{"compound": "Ni₂MnGa", "space_group": "I4/mmm", "method": "r²SCAN", "N(E) within ~0.2 eV of EF [states/eV per atom]": 0.377, "mean Fermi speed [10⁵ m/s]": 6.272, "spin polarization near the Fermi level [%]": 1.61, "highest spin moment of any atom [μ_B]": 3.587, "expt.": "Ni2MnGa (L2_1 austenite, Fm-3m): ordered moment 3.84 μB (for Mn, neutron diffraction)"}
{"compound": "TiMoGe2Si2", "space_group": "C2", "system": "(100) surface, 8.4 Å film", "method": "optB86b-vdW", "N(E) within ~0.2 eV of EF [states/eV per atom]": 0.562}
{"compound": "CsCl-type NiAl(110)", "system": "t_film = 6.1 Å", "method": "PW91", "N(E) within ~0.2 eV of EF [states/eV per atom]": 0.477}
{"compound": "Hf₆Al₂CN(110)", "space_group": "C2/m", "system": "t_film = 6.3 Å", "method": "revPBE", "N(E) within ~0.2 eV of EF [states/eV per atom]": 0.886}
{"compound": "rock salt NbC(001)", "system": "t_film = 11.2 Å", "method": "GGA-PBE", "N(E) within ~0.2 eV of EF [states/eV per atom]": 0.368}
{"compound": "Ni₆AuCu₂Sn₃(101̄0)", "space_group": "P3̄m1", "system": "t_film = 3.6 Å", "method": "GGA-PBE", "N(E) within ~0.2 eV of EF [states/eV per atom]": 0.626}
{"compound": "CsCl-type PdAl(110)", "system": "t_film = 6.5 Å", "method": "GGA-PBE", "N(E) within ~0.2 eV of EF [states/eV per atom]": 0.416}
{"compound": "RhCo", "system": "slab cut parallel to the (001) plane, ~8 Å thick ({10-11} of the parent hexagonal lattice)", "method": "LDA", "N(E) within ~0.2 eV of EF [states/eV per atom]": 1.650, "spin polarization near the Fermi level [%]": -18.73, "highest spin moment of any atom [μ_B]": 1.764}
{"compound": "TaNbAsP(100)", "space_group": "Imm2", "system": "t_film = 5.0 Å", "method": "revPBE", "N(E) within ~0.2 eV of EF [states/eV per atom]": 0.688}
{"compound": "MoP₂(010)", "space_group": "Cmc2₁", "system": "t_film = 5.6 Å", "method": "WC", "N(E) within ~0.2 eV of EF [states/eV per atom]": 0.591}
{"compound": "C49 TiSi₂(001)", "space_group": "Cmcm", "system": "t_film = 7.1 Å", "method": "GGA-PBE", "N(E) within ~0.2 eV of EF [states/eV per atom]": 0.455}
{"compound": "tetragonal SnP(100)", "system": "t_film = 11.5 Å", "method": "GGA-PBEsol", "N(E) within ~0.2 eV of EF [states/eV per atom]": 0.325}